Computed values

crystal, symmetry, system, functional, density of states within about 0.4 eV of the Fermi level [states/eV per atom]
tetragonal intermetallic Sc4RuAg, #123, "platinum dopant on a ruthenium site (Pt_Ru), 1 in every 4 substituted", r²SCAN+SOC, 1.168
GeSnS2Te2, C2/m, -, BEEF-vdW, 0.432